First-principles data

Calculations on the gas-phase dissociative ionization e⁻ + B(OEt)2 → B(OEt)⁺ + OEt + 2 e⁻ with ωB97M-V//ωB97X-D3(BJ) (remark: not checked against measurements; a structure keeps a stray imaginary mode) yield a 0 K thermochemical threshold energy of 12.23 eV.
With harmonic transition-state theory on rev-vdW-DF2, we obtain for *MoI2 + *H → *MoI + *HI over Mo/N-terminated β-phase Mo2N(001) (remark: this method missed its lab check on barriers; the program warned about an electronic state; probably too high; only an estimate, as no saddle converged) a log10 k_fwd (s⁻¹ per site, unit coverages) at 200 °C of -10.0, a log10 k_fwd (s⁻¹ per site, unit coverages) at 300 °C of -5.8 and a log10 k_fwd (s⁻¹ per site, unit coverages) at 400 °C of -2.8.
Calculations on a 5-atom iridium cluster supported on bare β-Si3N4(0001) (lowest form found, unreacted with the surface) with r2SCAN+rVV10 (remark: this method missed its lab check; the surface is metastable, as it has a lower form; the flat form isn't level) yield an energy gain per atom on clustering of isolated adatoms (positive if clustering is favorable) of 0.17 eV, an E_detach (one atom to an isolated adatom) of -0.19 eV, a formation energy per atom with respect to bulk metal of 1.40 eV, a binding energy per atom relative to free atoms (positive = bound) of 6.18 eV and a reaction energy for dissociation into adsorbed fragments of 3 and 2 atoms of -1.31 eV.
Calculations on OSiO* → SiO* + O* on Ru(0001) with harmonic transition-state theory on r2SCAN+rVV10//rev-vdW-DF2 (remark: the same calculation in rev-vdW-DF2 missed its lab check on barriers) yield a log10 kf(200 °C) in s⁻¹ of 4.6, a log10 kf(300 °C) in s⁻¹ of 6.2, a log10 kf(400 °C) in s⁻¹ of 7.3 and a log₁₀(k_−1/s⁻¹), reverse step, per site with θ = 1 for each reacting adsorbate, T = 300 °C of 4.5.
With PBEsol on rescaled r2SCAN geometries, we obtain for an unsupported (110) film with a thickness of 1.13 nm, made of MoSi2 (I4/mmm) (5 atomic layers, with 5.6 H atoms/nm² adsorbed in an ordered layer on the top face) (remark: this method missed its lab check on elements' work functions) a mean work function φ (upper and lower surfaces) of 4.77 eV.
With r2SCAN-D4//PBE0-D3(BJ), we obtain for the gas-phase reaction GeMe3(OtBu) → GeMe3(OH) + Me2C=CH2 (remark: not checked against measurements) a heat of reaction at 298 K (ΔH, negative if exothermic) of 57.5 kJ/mol.
Calculations on a Co-on-La substitution (Co_La) in hexagonal La2O3 (P-3m1) (in its lowest form at each charge) with r2SCAN meta-GGA (remark: not checked against measurements) yield a (−/2−) double acceptor level above the valence band of 3.15 eV, a rate of change with pressure of ET − EV for the (-1/-2) level of 42 meV/GPa and a pressure coefficient of the energy separation from the (-1/-2) level up to the CBM of -40 meV/GPa.
With PBE0-D3(BJ)//ωB97X-D3(BJ), we obtain for the gas-phase reaction Si(CH3)3(N(CH3)2) + cyclo[OSiH2OSiH2OSiH2OSiH2] → Si(CH3)3(OSiH2OSiH2OSiH2OSiH2N(CH3)2) (second reactant: a molecular model of a siloxane ring of four Si; surface modeled: silica) (remark: not checked against measurements) a ΔH‡ (298 K, singlet path, vs. separated reactants) of 91.7 kJ/mol.